When an O atom (bonded to 3 In and 1 Ga; 3.86 Å from the defect) at interstitial H (charge -1; as H on metal; nearest metals Ga at 1.8 Å, In at 2.0 Å, Zn at 2.4 Å, In at 2.5 Å and Ga at 2.8 Å) in amorphous In-Ga-Zn oxide (In:Ga:Zn = 3:2:1) is calculated with r2SCAN (remark: not checked against measurements; a learned potential made the glass; usually not the lowest form at this charge; includes a lasting rearrangement of the glass; without the cell's charged background, about 0.2 eV higher per unit of positive charge; with the core hole its sign may differ), the O 1s binding energy shift without final-state effects, relative to the O average in the defect-free film is 0.13 eV and the defect-induced initial-state shift in the O 1s binding energy of the same atom is 0.06 eV.
We ran r2SCAN+rVV10 on the band of the Si-C stretch of CH2 bonded to C and Si (mixed with the skeletal bend at Si bonded to C, two Cl and N; 2 modes per cell) at the reacting site after the step N-H* + Si(nPr)Cl3 → N-Si(nPr)Cl2* + HCl on β-Si3N4(0001) with surface densities of 6.0 nm⁻² for NH2 and 6.0 nm⁻² for NH (computational cell 1.5 nm² in area) (remark: not checked against measurements; the product may have lower forms) and found that its infrared intensity I⊥ (per cell, field perpendicular to the surface plane) is 2.0 km/mol.
When P substituting for Zn in ZnInGaO4 (R3m, rhombohedral) is calculated with r2SCAN, the nearest-neighbour P–O distance, charge state +3 is 1.55 Å and the displacement of P from the lattice site in charge state +3 is 0.18 Å.
When the etch step H(g) → H (on its neighbour Si), with the surface's Si-Si parted (the first reaction of H• near the Si-Si back bond of (*Si)2(*SiCl)SiCl) on Si(100)-(2×1), with one Cl on each dimer atom (1.18 nm² cell) is calculated with RPBE//r2SCAN+rVV10 (remark: r2SCAN+rVV10 missed its lab check on barriers; a lower path may exist; another bond may react more easily; semilocal DFT tends to lower or remove radicals' barriers; the saddle may be that of another motion), the Ea from the adsorbed state is 0.11 eV, the apparent activation barrier relative to the separated reactants is 0.19 eV, the activation energy of the reverse reaction is 0.98 eV and the Ea,overall (largest rise from any state to a later one) is 0.19 eV.
When a Hf atom (in C6H18HfN3; bonded to 3 N, and to 2 O of the surface) of the adsorbed product of the step Hf(NMe2)4 → Hf(NMe2)3* + NMe2* on clean (0001) surface of hexagonal La2O3 (adsorbate coverage of 0.83 per nm²) is calculated with PBEsol ΔSCF on r2SCAN+rVV10 geometries (remark: its lab check passed, but had no case like this; its calibration, in a metal, may not carry over; the product may have lower forms; a little less sure, as it converged slowly; less sure for a transition metal in a compound), the Hf 4f7/2 binding energy (referenced to the vacuum level of the adsorbate-free surface, calibrated to one measured line) is 18.97 eV.
When a Hf atom (in Cl2HHfO; bonded to O and 2 Cl, and to 2 O of the surface) of the adsorbed product of the step O-HfCl3* + H2O → O-HfCl2(OH)* + HCl (earlier: HfCl4 binds at O-H and loses Cl as HCl) on amorphous HfO2 surface at a coverage of 6.7 OH per nm² (adsorbate coverage of 0.84 per nm²) is calculated with r2SCAN+rVV10 (remark: one small patch, and a learned potential made the glass; the product may have lower forms), the Hf-O bond distance is 2.14 Å, the shortest Hf-Cl bond distance is 2.37 Å, the max. Hf-Cl bond distance is 2.43 Å, the min. Hf-O bond length (to surface) is 1.87 Å, the longest Hf–O(surf) bond length is 2.08 Å and the height z (z = 0 at the top heavy atom of the adsorbate-free surface) is 0.1 Å.
When the reaction [C4H9O3P]H* + MoO2Cl2 → [C4H9O3P]MoO2Cl* + HCl at a full inhibitor layer of butylphosphonic acid (bound by BuPO3H2 + OH* → PC4H10O3* + H2O; 3.4 per nm²), less one molecule per cell, on amorphous MoO3 with 4.1 OH/nm² (model of the native oxide on Mo) (at a gas pressure of 10 Pa, in a 1.46 nm² simulation cell) is calculated with transition-state theory on ωB97M-V//r2SCAN+rVV10 (remark: not checked against measurements; a structure isn't fully relaxed; from a constrained structure, not a true saddle; one patch of a glass that a learned potential made; the reference layer relaxed to a lower form; with estimated vibrations), the log10 k_fwd (k_fwd in s⁻¹, adsorbed reactant) at 400 °C is 8.2.
We ran r2SCAN+rVV10 on HfO2 in the polar orthorhombic phase (space group Pca2_1, No. 29) with uncompensated V_O on 1.56% of O sites (uniform switching with interconversion of polar and spacer layers, Hf32O63 supercell, no external stress) (remark: another path to the same state is lower) and found that its V/N_cation at the transition state is 35.14 Å3 and its theoretical E_gap (at the transition state) is 2.18 eV.
We ran r2SCAN+rVV10 on the reaction HfCl4 → HfCl3* + Cl* on a-Al2O3 (F coverage: 7.2 nm⁻²) (1.11 nm² of surface per supercell) (remark: an unconfirmed saddle; one patch of a glass that a learned potential made; the slab has a lower form) and found that its Bader net atomic charge of the reacting Al at the saddle point is 2.58 e, its Bader net atomic charge of the reacting F at the saddle point is -0.87 e, its Bader net atomic charge of the reacting Hf at the saddle point is 2.59 e and its Bader net atomic charge of the reacting Cl at the saddle point is -0.81 e.
We ran harmonic transition-state theory on RPBE//rev-vdW-DF2 on the reaction SiCl3CH3* → SiCl2CH3* + Cl* on Si-terminated NiSi2(111) and found that its common logarithm of the rate constant of the back reaction in s⁻¹ per site, at 300 °C and unit coverages is -3.0 and its log10 of the reaction probability per incident gas molecule at 300 °C is -16.0.
When the reaction HBpin → B(pin)* + H* (HBpin = pinacolborane) on bare tungsten(110) (at a gas pressure of 10 Pa, in a 1.13 nm² simulation cell) is calculated with transition-state theory on r2SCAN+rVV10 (remark: this method missed its lab check on sticking probabilities; assumes that the H is carried off), the base-10 logarithm of the per-site net rate in s⁻¹ at 150 °C, assuming no competing reactions is 4.4, the base-10 logarithm of the per-site net rate in s⁻¹ at 250 °C, assuming no competing reactions is 4.3, the base-10 logarithm of the per-site net rate in s⁻¹ at 350 °C, assuming no competing reactions is 4.3 and the base-10 logarithm of the per-site net rate in s⁻¹ at 450 °C, assuming no competing reactions is 4.2.
When one N atom replacing one O atom in amorphous In-Ga-Zn oxide (In:Ga:Zn atomic ratio 1:3:2) (parent site O, CN = 4: Ga 1.82 Å, Zn 1.99 Å, Zn 2.00 Å, Zn 2.02 Å, Fermi level: CBM, references: ½N2, ½O2) is calculated with HISS (remark: a learned potential made the glass; not checked against measurements, and a related check on crystals missed; a single hole may be bound too weakly; one site in one model), the E^f (q = 0) is 5.42 eV.
When the gas-phase dissociative electron attachment e⁻ + i-C3F7I → CF3CICF3⁻ + F (parent molecule: heptafluoro-2-iodopropane) is calculated with B2GP-PLYP-D3(BJ)//ωB97X-D3(BJ) (remark: not checked against measurements), the Eth (thermochemical, 0 K) is 1.52 eV.
We ran detailed balance with unit sticking on optB88-vdW//rev-vdW-DF2 on the adsorption system SiH3OC(CH3)(CHC(CH3)(O)) on molybdenum (111) (remark: the same calculation in rev-vdW-DF2 missed its lab check on binding energies; a lower, chelated state may have been missed) and found that its log10 of the desorption rate constant in s⁻¹ at 200 °C is -20.1, its log10 of the desorption rate constant in s⁻¹ at 300 °C is -13.2 and its log10 of the desorption rate constant in s⁻¹ at 400 °C is -8.4.
We ran HSE06 on a near-interface O vacancy with N incorporated in an amorphous Al2O3/bixbyite In2O3(001) stack (at a depth of 1.2 Å in amorphous Al2O3 from interface 1) (remark: one site in one model) and found that its integrated spin density in charge state +3 is 2 Bohr magnetons, its N–O bond length, the shortest bond of the N atom, in charge state +3 is 1.25 Å, its IAO-based partial atomic charge on N at total charge +3 is -0.01 e and its maximum Hirshfeld spin moment on a single atom (N), charge state +3 is 1.23 Bohr magnetons.
When the reaction Ti(Me2amd)* + H(Me2amd)(g) → Ti(Me2amd)2* + H* (on O) (Me2amd = N,N'-dimethylacetamidinate) at a top Ti atom (originally bonded to 5 O) on bare anatase TiO2(101) (periodic surface cell, 1.55 nm² in area) is calculated with r2SCAN+rVV10 (remark: not checked against measurements; a state may be metastable), the reaction energy of ligand uptake is -0.49 eV.
When the gas-phase dissociative ionization e⁻ + HfF(NMe2) → Hf(NMe2) + F⁺ + 2 e⁻ is calculated with B2GP-PLYP-D3(BJ)//ωB97X-D3(BJ) (remark: not checked against measurements), the Eth (thermochemical, 0 K) is 24.23 eV.
When the NiAl(100) slab with one P atom substituted at the Ni site 1.4 Å below its Al-terminated surface is calculated with BEEF-vdW on rescaled rev-vdW-DF2 geometries (remark: the same calculation in rev-vdW-DF2 missed its lab check on pure metals; metastable, as the impurity lies over 1 eV lower away from the site), the ΔE_seg (this site minus the equivalent site at 4.3 Å depth) is -0.53 eV.
We ran rev-vdW-DF2 on RhO* dissociation to Rh* and O* on the Rh(211) surface (remark: this method puts whole depositions too far uphill) and found that its energy of reaction with all species adsorbed separately is 0.17 eV.
We ran transition-state theory on rev-vdW-DF2//r2SCAN+rVV10 on the reaction O-Ru(EtCp)* + H2O → O-Ru(OH)* + EtCpH (co-reactant's ligand exchange; following O-H* + Ru(EtCp)(dmpd) → O-Ru(EtCp)* + Hdmpd; the grafted Ru is bonded to one O and one OH of the surface; dmpd = 2,4-dimethylpentadienyl) on silanol-terminated SiO2(101) in the α-cristobalite structure, αOH = 4.9 OH/nm² (single silanols only) (slab model with a 1.63 nm² lateral cell) (remark: r2SCAN+rVV10 missed its lab check on barriers; a lower path may exist; a spin crossing wasn't calculated; the products lie above the transition state) and found that its log10[k(300 °C)/s⁻¹], starting from the adsorbed state is 5.5 and its log10[k(400 °C)/s⁻¹], starting from the adsorbed state is 6.5.
When hexagonal SiC (4H, P6₃mc) with 1.3×10²¹ N atoms/cm³ occupying 2.78% of the C positions (periodically repeated neutral dopants, h site coordinated by 4 Si, r2SCAN lattice constants of the pristine host, site symmetry 3m, no SOC) is calculated with HSE06 on r2SCAN geometries (remark: not checked against measurements; another form is close in energy, and other methods may prefer it), the Fermi level referenced to the CBM in the charged, jellium-compensated undoped cell with as many conduction electrons is 0.384 eV.
We ran transition-state theory on optB88-vdW//r2SCAN+rVV10 on the reaction O-H* + HfCl4 → O-HfCl3* + HCl at a full inhibitor layer of butylphosphonic acid (bound by BuPO3H2 + OH* → PC4H10O3* + H2O; 4.5 per nm²), less one molecule per cell, on hydroxylated monoclinic ZrO2(-111) with 4.5 bridging OH nm⁻² (at a gas pressure of 10 Pa, in a 1.33 nm² simulation cell) (remark: not checked against measurements; from a constrained structure, not a true saddle; other bonds change too; the reference layer relaxed to a lower form; the separated products may be too high; the true top may be higher; with estimated vibrations) and found that its base-10 logarithm of the per-site net rate in s⁻¹ at 150 °C, assuming no competing reactions is -3.4, its base-10 logarithm of the per-site net rate in s⁻¹ at 250 °C, assuming no competing reactions is -2.9 and its base-10 logarithm of the per-site net rate in s⁻¹ at 350 °C, assuming no competing reactions is -2.4.
When gas-phase HI activation by RhCl(CO) through oxidative addition to yield RhHClI(CO) is calculated with ωB97M-V//ωB97X-D3(BJ) (remark: this method missed its lab check on transition metals' reaction enthalpies), the heat of reaction ΔH at 298 K is -115.6 kJ/mol, the molar Gibbs energy change on reaction at 100 °C and a pressure of 1 bar is -66.2 kJ/mol, the molar Gibbs energy change on reaction at 200 °C and a pressure of 1 bar is -52.8 kJ/mol, the molar Gibbs energy change on reaction at 300 °C and a pressure of 1 bar is -39.4 kJ/mol and the molar Gibbs energy change on reaction at 400 °C and a pressure of 1 bar is -26.1 kJ/mol.
When Ru(tmm)(CO)2 adsorbed on Ru(10-15) (tmm: trimethylenemethane) is calculated with rev-vdW-DF2, the shortest adsorbate-surface Ru-Ru bond length is 2.57 Å, the minimum adsorbate–surface C–Ru distance is 2.08 Å, the minimum adsorbate–surface O–Ru distance is 2.34 Å, the length of the longest C-C bond within the adsorbed species is 1.46 Å, the maximum Ru-C bond length within the adsorbate is 2.29 Å and the maximum C-O bond length within the adsorbate is 1.23 Å.
We ran transition-state theory on rev-vdW-DF2 on r2SCAN+rVV10 geometries on one HF molecule in hydrogenated amorphous silicon carbonitride (SiCN:H) with 39% H (modelled as Si36N22C28H54) (remark: not checked against measurements; the glass is a bond-switching model; for the intact gas, which may also react with the glass; uncertain by an order of magnitude or more; a real film may be far more permeable; in some cells a lower path may be missing, or the barrier is only a lower bound for its path, or the top is approximate, as no saddle converged, or what the saddle joins is unconfirmed) and found that its common logarithm of the infinite-dilution permeability in mol m⁻¹ s⁻¹ Pa⁻¹ at T = 200 °C (median of 5 supercells) is -13.3 and its common logarithm of the infinite-dilution permeability in mol m⁻¹ s⁻¹ Pa⁻¹ at T = 400 °C (median of 5 supercells) is -13.4.
We ran scalar-relativistic PBE0 on an isolated pair of neutral K and Hg atoms (lowest electronic state found, relative to the separate atoms) (remark: not checked against measurements) and found that its potential energy of interaction with the atoms 0.3 Å apart is 8735.1 eV, its potential energy of interaction with the atoms 0.35 Å apart is 5882.3 eV, its potential energy of interaction with the atoms 0.4 Å apart is 4071.3 eV, its potential energy of interaction with the atoms 0.45 Å apart is 2886.4 eV, its potential energy of interaction with the atoms 0.5 Å apart is 2100.5 eV and its potential energy of interaction with the atoms 0.6 Å apart is 1190.2 eV.
We ran r2SCAN+rVV10 on 5-ML WSe2 with AbA/BcB/AbA/BaB/AbA interlayer registry (site order: bottom to top, uppercase = anion) and found that its lattice parameter fixed to that of the isolated monolayer is 3.303 Å.
We ran optB88-vdW//rev-vdW-DF2 on the reaction NH2* → NH* + H* on Ni/Si-terminated NiSi(010) (axes b < a < c) (remark: not checked against measurements) and found that its energy of reaction with all species adsorbed separately is -0.33 eV.
We ran DD-PBE0 on HSE06 geometries on a vacancy of Si in zinc-blende SiGe (F-43m) (an ordered alloy, charge -2, spin 1, about C3v symmetry, nucleus: Ge with 4 Si at 2.40 to 2.41 Å, 4.1 Å from the atom with the most spin, mean of 3 alike) (remark: the ground state is unsure; the isotropic part lacks core polarization) and found that its isotropic ⁷³Ge hyperfine constant is -3.82 MHz and its ⁷³Ge anisotropic hf coupling A_aniso (A∥ = A_iso + 2A_aniso) is -0.71 MHz.
When Hf0.5Zr0.5O2:Sc (12.5 cat%) in the monoclinic P21/c phase with compensating V_O on 3.12% of sites (in-plane cell vectors of the polar phase's (001) plane scaled by +2% biaxial strain, own orientation of lowest energy, one special quasi-random Hf14Zr14Sc4O62 cell) is calculated with r2SCAN (remark: not checked against measurements), the smallest of the three pseudocubic lattice parameters is 5.155 Å, the median of the three pseudocubic lattice parameters is 5.157 Å and the longest pseudocubic axis is 5.339 Å.
We ran r2SCAN+rVV10 on Hf(NEtMe)4 adsorbed on TiN(111), with a full layer of NH in the places of the next N (coverage 0.68 per nm², intact) (remark: not checked against measurements; an idealized termination) and found that its electronic adsorption energy ΔE_ads, exothermic negative is -0.97 eV.
When the Sr–Tc pair (neutral atoms, isolated) (lowest-energy state found, with respect to the isolated atoms) is calculated with scalar-relativistic LDA (remark: not checked against measurements), the potential energy of interaction with the atoms 0.3 Å apart is 9936.5 eV, the potential energy of interaction with the atoms 0.35 Å apart is 6684.1 eV, the potential energy of interaction with the atoms 0.4 Å apart is 4743.2 eV, the potential energy of interaction with the atoms 0.45 Å apart is 3368.1 eV, the potential energy of interaction with the atoms 0.5 Å apart is 2404.3 eV and the potential energy of interaction with the atoms 0.6 Å apart is 1328.3 eV.